Calculations on a neutral Hg vacancy defect (site 2 of 2) in mercury zinc telluride Hg3Zn5Te8 in Cm, No. 8 (simulation box of 32 atoms) with DFT-r2SCAN yield a mean outward shift of the defect site's first shell of neighbours of -0.263 Å and a largest shift of a host atom of 0.422 Å. With DFT-PBEsol, we obtain for Mo replacing W in WMnRu2 intermetallic in Fm-3m, No. 225 (site fraction 1/8) a density of states within about 0.4 eV of the Fermi level of 0.614 states/eV per atom, a spin polarisation near the Fermi level of 18.51 %, a net spin moment of the cell of 35.71 μB and a largest spin moment on one atom of 3.518 μB.